Calculated properties

1. interstitial Cu solute atom in hydrogenated amorphous silicon carbonitride SiCN:H (21% H), lowest-energy site per supercell, averaged over supercells: PBEsol on r2SCAN geometries (remark: not checked against measurements; the glass is a bond-switching model; charge or spin leaves the guest in some cells; the guest binds to a flaw of the glass in some cells) transition level above valence band (+1/0) 1.13 eV
2. TiN(111), with a full layer of NH in the places of the next N versus amorphous SiO2 with 4.1 OH per nm², initial uptake of HfCl4 after the inhibitor (dimethylamino)trimethylsilane (100 Pa; a layer with a one-molecule gap in each cell wherever it stays), precursor supplied at 10 Pa: transition-state theory on optB88-vdW//r2SCAN+rVV10 (no better than guessing on published processes) (remark: r2SCAN+rVV10 missed its lab check on sticking probabilities; first steps on ideal surfaces, not a film's selectivity; one patch of a glass that a learned potential made; the slab has a lower form; this approach missed its lab check on selectivity; uptake on SiO2 may be too high) log10 of the uptake rate on NH-covered TiN over that on SiO2 (150 °C) 0.4, log10 of the uptake rate on NH-covered TiN over that on SiO2 (250 °C) 1
3. SiCl2 adsorption complex on clean Ru(0001), molecular adsorbate, areal density 0.99 nm⁻²: rev-vdW-DF2 (remark: at best metastable, as a reacted form is lower in r2SCAN+rVV10) shortest bond from adsorbate Si to surface Ru 2.35 Å
4. hydroxylated m-HfO2(-111) with 2.3 terminal and 2.3 bridging OH groups per nm², band of the antisymmetric Mo-C stretch of C bonded to Mo and O (mixed with the skeletal bend at Mo bonded to five C and O; skeletal bend at C bonded to Mo and O; the lower in wavenumber of 2 such; one mode per cell) at the reacting site after the step Mo(CO)6 → Mo(CO)5* + CO, supercell cross-section 1.3 nm²: rev-vdW-DF2 (remark: the product may have lower forms) mean length of the stretching bonds 2.062 Å
5. lone Si ad-atom on Ni(111): r2SCAN+rVV10 (remark: this method missed its lab check on barriers) hopping diffusion barrier in the easiest direction 0.116 eV
6. the gas-phase dissociative ionization e⁻ + CH2OMe → CH3OCH + H⁺ + 2 e⁻, parent molecule: methoxymethyl radical: r2SCAN-D4//ωB97X-D3(BJ) (remark: not checked against measurements) thermochemical threshold energy at 0 K 17.30 eV
7. *SiClI2 → *SiClI + *I on t-WSi2(112) (tetragonal phase, Si-terminated): rev-vdW-DF2 Si-I distance in the transition state (breaking bond) 3.06 Å, magnitude of the transition state's imaginary frequency (rigid slab) 29 cm-1, net Bader charge on the adsorbate in the transition state -0.46 e, zero-point correction to the forward barrier -0.02 eV
8. CoSi2, (221) surface, fluorite structure, unreconstructed, terrace ending in a whole Si-Co-Si layer, vicinal to (111), third lowest-energy edge termination in PBEsol at midway chemical potentials, whose least coordinated atom is Co with 4 neighbours, with 1 fewer Si atom per period than the crystal and its terraces would have: r2SCAN+rVV10 on rescaled PBEsol geometries (remark: not checked against measurements; run without spin, though a magnetic state lies lower) surface energy (chemical potentials midway between the pure elements' limits) 2.48 J/m2
9. the gas-phase reaction chd → cyclo[CH2CHCHCHCHCH] + H, chd: 1,3-cyclohexadiene: a collision-limit estimate on PBE0-D3(BJ) with Lindemann falloff (remark: not checked against measurements) log10 of an upper bound on the rate constant in s⁻¹ (300 °C, in 100 Pa of N2) -10.2
10. gas-phase reaction AlHBr2 → AlBr + HBr: r2SCAN+rVV10//PBE0-D3(BJ) (remark: the same calculation in ωB97M-V missed its lab check) reaction enthalpy at 298 K 231.1 kJ/mol
11. aqueous oxidation of the Si-C bond of Si(OH)3-CH2SiH3 (a cluster model of SiC or SiCO) by H2SO5, 3 additional explicit water molecules, 1 M preassociated etchant, stepwise oxidation: B3LYP-D4/C-PCM (remark: this method missed its lab check) Gibbs energy rise at 25 °C (between the two points that set ωB97M-V's barrier) 121.7 kJ/mol
12. dissociation of adsorbed Hf(NH2)I2 into adsorbed Hf(NH2)I and I on the Hf/N-terminated HfN(100) surface: r2SCAN+rVV10//rev-vdW-DF2 (remark: the same calculation in rev-vdW-DF2 missed its lab check) activation barrier from the adsorbed reactant 0.10 eV
13. hexagonal CaGaGe (P63/mmc), at the r2SCAN equilibrium geometry: HSE06 hybrid DFT ballistic conductance per area (across the (0001) plane) 0.205 ×10¹⁵ S/m², ballistic conductance per area (across the (10-10) plane) 0.120 ×10¹⁵ S/m², ballistic conductance per area (across the (11-20) plane) 0.116 ×10¹⁵ S/m², ballistic conductance per area (across the (10-11) plane) 0.127 ×10¹⁵ S/m²
14. the reactant complex of the gas-phase protolysis CuCl + N2H4 → Cu(NH2NH) + HCl, singlet: PBE0-D3(BJ)//ωB97X-D3(BJ) (remark: not checked against measurements) enthalpy at 298 K relative to the separated reactants -161.0 kJ/mol
15. bare W(110), reacted ClF3 (split into Cl (on W) and 3 × F (on W)), coverage 0.88 per nm²: r2SCAN on r2SCAN+rVV10 geometries (remark: other products may be lower) work function with the adsorbate 4.76 eV
16. reactant complex of the gas-phase ligand exchange SiH3N(CH3)2 + Al(N(CH3)2)3 → SiH2(N(CH3)2)2 + AlH(N(CH3)2)2, spin multiplicity 1: ωB97X-D3(BJ) Si-H distance (bond that the reaction breaks) 1.49 Å, Si-H Mayer bond order (bond that the reaction breaks) 0.93, Al-N distance (bond that the reaction breaks) 1.90 Å, Al-N Mayer bond order (bond that the reaction breaks) 0.75, Si-N distance (bond that the reaction forms) 2.17 Å, Si-N Mayer bond order (bond that the reaction forms) 0.43
17. a 4-layer stack of H-MoTe2 in AbA CaC AbA BaB stacking, sites lettered from the bottom, anions in capitals: HSE06 on r2SCAN+rVV10 geometries (remark: not checked against measurements) valence band maximum relative to the vacuum above (at Γ) -5.163 eV, share of the valence band maximum on layer 1 from the bottom 5 %, share of the valence band maximum on layer 2 from the bottom 26 %, share of the valence band maximum on layer 3 from the bottom 50 %, share of the valence band maximum on layer 4 from the bottom 18 %, conduction band minimum relative to the vacuum above (at 0.60 of the way from Γ to K) -3.817 eV
18. diamond cubic silicon, interstitial Ru, charge +1, spin 1/2, about D2d symmetry, nucleus: Si with 4 Si at 2.35 to 2.36 Å, 4.53 Å from the atom with the most spin, mean of 4 alike: r2SCAN on HSE06 geometries net spin on the atom (in its Voronoi cell) 0.018 electrons
19. gaseous Co(EtCp)H⁺, triplet, rearranged, cation of: (ethylcyclopentadienyl)hydridocobalt: ωB97X-D3(BJ) shortest Co-C distance 2.162 Å, shortest Co-H distance 2.321 Å
20. the gas-phase reaction Zr(NH2)(OMe)3 → Zr(OMe)3 + NH2: a collision-limit estimate on r2SCAN-D4//PBE0-D3(BJ) (remark: not checked against measurements) log10 of an upper bound on the high-pressure rate constant in s⁻¹ (200 °C) -24.1, log10 of an upper bound on the high-pressure rate constant in s⁻¹ (300 °C) -16.7, log10 of an upper bound on the high-pressure rate constant in s⁻¹ (400 °C) -11.5
21. 4H-silicon carbide, In dopant on a Si site, 4H polytype, charge 0, spin 1/2, on the hexagonal site of Si, about C1 symmetry, nucleus: C with 3 Si at 1.85 to 1.86 Å and 1 In at 2.18 Å, with the most spin: r2SCAN on HSE06 geometries net spin on the atom (in its Voronoi cell) 0.252 electrons
22. (001)-oriented ferroelectric PbTiO3 film (P4mm) sandwiched between short-circuited nickel-terminated NiAl(001) electrodes, 17 cation planes thick, ending in TiO2, CsCl-type NiAl strained to fit the film, abrupt single-domain model, at the interface that the polarization points toward: r2SCAN+rVV10 (remark: not checked against measurements) areal density of contacts from the film's Ti to the electrode's Al 6.6 per nm², shortest length of contacts from the film's Ti to the electrode's Al 3.20 Å, mean length of contacts from the film's Ti to the electrode's Al 3.20 Å
23. Si_Al at the 180° (21-30) domain wall in wurtzite AlN, IDB* wall with kinks 2½ cells apart that move as it steps, under +4% biaxial strain transverse to the polar axis, one defect of charge +1 per 83 Å² of wall: r2SCAN on r2SCAN+rVV10 geometries (remark: not checked against measurements; uncorrected for its images' field, which can attract the wall) binding energy to the wall (positive if they attract) 0.071 eV, size of its energy difference between the two domains 0.000 eV
24. gas-phase dissociative electron attachment e⁻ + GeMe3(CH2Ph) → GeMe2(CH2Ph) + CH3⁻: PBE0-D3(BJ)//ωB97X-D3(BJ) (remark: not checked against measurements) thermochemical threshold energy at 0 K 3.38 eV
25. Cu2O (Pn-3m), Cd on Cu's site: r2SCAN with HSE06 band edges (remark: this method missed its lab check on levels) zero phonon line (hole capture at charge 0) 1.25 eV, relaxation energy (hole capture at charge 0) 0.15 eV, mean phonon energy (hole capture at charge 0) 32 meV, classical barrier to nonradiative capture (hole capture at charge 0) 2.00 eV, emission width at 300 K (hole capture at charge 0) 0.22 eV
26. reaction Rh(hfac)(CO)2(g) + 2 CH3OH(g) → Rh(s) + 3/2 C2H2(g) + 6 CO(g) + 6 HF(g), hfac: hexafluoroacetylacetonate: CCSD(T) with measured sublimation enthalpies reaction enthalpy at 298 K 3.12 eV
27. Sn substituting for Al at the Σ5 (310)[001] symmetric tilt grain boundary in θ-CuAl2, one solute atom per 0.91 nm²: r2SCAN meta-GGA (remark: not checked against measurements) Rice-Wang change in the work of separation per solute atom (negative if embrittling) (solute left where the cleavage finds it) -0.66 eV, change in the work of separation per area (solute left where the cleavage finds it) -0.12 J/m², free-surface segregation energy from a substitutional site in bulk CuAl2 (negative if bound) (solute left where the cleavage finds it) -0.92 eV
28. β-silicon nitride (P63/m), S dopant on a N site, at the N site with 3 Si neighbors (average distance 1.74 Å), spin moment 1 μB in the -2 charge state and 0 μB in the -3 charge state, with the -2 charge state in a metastable structure: r2SCAN meta-GGA (remark: it has rearranged away from the named sites; one charge is never the lowest (negative U)) mass-weighted displacement ΔQ between the charge states (-2/-3) 4.14 amu^½ Å, largest displacement of an atom between the charge states (-2/-3) 0.56 Å
29. Pca2_1 Hf0.5Zr0.5O2:(Al,Ce) with 6.25% Al and 3.12% Ce on the cation sublattice and 1.56% charge-compensating V_O on the O sublattice, zero stress, single Zr15Hf14Al2CeO63 SQS, single domain, axis 1 ∥ long axis, axis 3 ∥ P (fluorite reference): DFT (PBEsol) (remark: not checked against measurements) elastic constant C11 332 GPa, elastic constant C22 367 GPa, elastic constant C33 355 GPa, elastic constant C23 125 GPa, elastic constant C13 108 GPa, elastic constant C12 137 GPa
30. free-standing (001) slab of polar orthorhombic (Pca21) Hf0.5Zr0.5O2 with 6 cation layers, polar axis c, Hf and Zr in alternate planes, at +3% biaxial strain, with 1 × (OH⁻ added on the positive face and H⁺ added on the negative face) per 28 Å² cell: one-shot HSE06 on r2SCAN+rVV10 orbitals and geometries (remark: not checked against measurements; includes the effect of the field from its faces' net charge) excess energy per surface area (mean of both faces, relative to the equally strained crystal and free H2O at 0 K) 1.177 J/m², energy relative to the bulk monoclinic (P21/c) phase without strain and free H2O at 0 K 489.1 meV per cation
31. FE KNbO3 (tetragonal, P4mm, (001) orientation) contacted on both sides by TiN(001) electrodes shorted together, 17 cation planes thick, ending in NbO2, rock-salt TiN strained to fit the film, abrupt single-domain model, planes counted from the interface that the polarization points away from: r2SCAN+rVV10 (remark: not checked against measurements; the electrode is strained by up to 6.0%) density of states at the Fermi level in cation plane 1 0.31 per eV per cation, density of states at the Fermi level in cation plane 2 0.0040 per eV per cation, density of states at the Fermi level in cation plane 3 0.38 per eV per cation, density of states at the Fermi level in cation plane 4 0.0042 per eV per cation, density of states at the Fermi level in cation plane 5 0.24 per eV per cation, density of states at the Fermi level in cation plane 6 0.0031 per eV per cation
32. the gas-phase reaction BCl3 + H2S → BCl2(SH) + HCl: PBE0-D3(BJ) (remark: not checked against measurements) reaction enthalpy at 298 K 4.0 kJ/mol, reaction entropy at 298 K and 1 bar 2 J/(mol K)